{"formula": "AlCuCo", "sg": "I4mm", "xc": "MACE-MPA-0 (machine-learned potential)", "minimum optical phonon frequency ω_min at the Γ point (imaginary modes negative) [cm^-1]": 178.0}
{"formula": "CoFeSi4", "sg": "R-3m", "xc": "MACE-MPA-0 (machine-learned potential)", "minimum optical phonon frequency ω_min at the Γ point (imaginary modes negative) [cm^-1]": 91.90}
{"formula": "CuCo6", "sg": "R-3m", "xc": "SevenNet-l3i5 (machine-learned potential)", "minimum optical phonon frequency ω_min at the Γ point (imaginary modes negative) [cm^-1]": 53.87}
{"formula": "SnGe2N4", "sg": "P21/m", "xc": "MACE-MPA-0+D3(BJ) (machine-learned potential)", "minimum optical phonon frequency ω_min at the Γ point (imaginary modes negative) [cm^-1]": 75.10}
{"formula": "AlGa4P5", "sg": "I-4", "xc": "PET-OMAD-S (machine-learned potential)", "minimum optical phonon frequency ω_min at the Γ point (imaginary modes negative) [cm^-1]": 105.5}
{"formula": "NbSiC2", "sg": "P6_3mc", "xc": "SevenNet-l3i5 (machine-learned potential)", "minimum optical phonon frequency ω_min at the Γ point (imaginary modes negative) [cm^-1]": 74.98}
{"formula": "MnCrTe2", "sg": "R3m", "xc": "MACE-MPA-0 (machine-learned potential)", "minimum optical phonon frequency ω_min at the Γ point (imaginary modes negative) [cm^-1]": 32.32}
{"formula": "Ga2Al3AsSb4", "sg": "R3m", "xc": "MACE-MPA-0 (machine-learned potential)", "minimum optical phonon frequency ω_min at the Γ point (imaginary modes negative) [cm^-1]": 33.63}
{"formula": "Bi2Sn2Ni3", "sg": "C2/m", "xc": "PBEsol", "minimum optical phonon frequency ω_min at the Γ point (imaginary modes negative) [cm^-1]": 77.55}
{"formula": "Ru2PAs", "sg": "Pmc21", "xc": "PBE", "minimum optical phonon frequency ω_min at the Γ point (imaginary modes negative) [cm^-1]": 94.65}
{"formula": "NiCo2Fe3", "sg": "P4/mmm", "xc": "EAM (force field)", "minimum optical phonon frequency ω_min at the Γ point (imaginary modes negative) [cm^-1]": 141.4}
{"formula": "AgAu4", "sg": "R-3m", "xc": "PET-OMat-S (machine-learned potential)", "minimum optical phonon frequency ω_min at the Γ point (imaginary modes negative) [cm^-1]": 25.30}